Simulation summary

1. triclinic Ca4V2O9 (P-1): r2SCAN+U theoretical density 3.01 g cm⁻³, energy above the convex hull of competing phases 34 meV/atom
2. monoclinic Cs4Na3CaSbTe3 (P21/m): r2SCAN+rVV10 atomic volume 38.3 Å^3/atom
3. orthorhombic NaF2 (Pnnm): HSE calculated Eg^dir 4.38 eV
4. monoclinic CaY4AgAlBi (P21/m), neutral Bi vacancy, Bi-rich: r²SCAN formation enthalpy 3.15 eV
5. rhombohedral AgHg11Cd15Te20Se6 (R3m), no spin: r2SCAN+rVV10 atomic volume 34.4 Å^3/atom
6. tetragonal MgCdSi2As4 (I-4): r2SCAN+rVV10 formation enthalpy -0.30 eV/atom
7. trigonal B3AsP2 (P3m1): r2SCAN+rVV10 theoretical density 3.82 g cm⁻³, energy above the convex hull of competing phases 37 meV/atom, atomisation energy per atom 5.18 eV/atom
8. hexagonal MgHfS2 (P63/mmc): HSE HSE06 bulk modulus 115 GPa, shear modulus (HSE06) 73 GPa, Young's modulus E from the HSE06 hybrid functional 181 GPa
9. Hf2TaNbC4 (P2/m): r²SCAN bulk modulus K 287 GPa
10. tetragonal LaInSb (P4/nmm): GGA-PBEsol theoretical density 6.65 g cm⁻³, energy above the convex hull of competing phases 46 meV/atom, D(EF) 0.29 per eV per atom
11. rhombohedral TlBa2NbO6 (R-3), (21-31) slab: r²SCAN surface energy σ 1.05 J/m2
12. cubic ScMgPd2 (Fm-3m): r²SCAN total magnetic moment per atom 0.00 μ_B/atom